DFT results

| compound | symmetry | method | bulk modulus [GPa] |
|---|---|---|---|
| PdSnS4 | P-1 | DFT (LDA) | 63 |
| Bi₄SeS₃Cl₄ | Pm | PET-OMat-S+D3(BJ) (machine-learned potential) | 25 |
| MoTa₂Ti₆ | P3̄ | PET-OMat-S (machine-learned potential) | 129 |
| Al₄CuAg | P3m1 | SevenNet-l3i5 (machine-learned potential) | 89 |
| Al₂Ag₃Au₃ | P6̄2m | PET-OMat-S (machine-learned potential) | 108 |
| Sc2PdCu | P4/mmm | DFT-PBEsol | 110 |
| InV₅C₂ | Immm | DFT-r2SCAN | 213 |
| Cu₅HfSc₄ | P4/mmm | PET-OMAD-S (machine-learned potential) | 95 |